Simulation summary

Compound, Space group, Case, Theory, Calculated minimum direct energy gap [eV]
GeSc2Se2Te2, Imm2, "(010) surface, 8.5 Å film", GGA-PBE, 0.715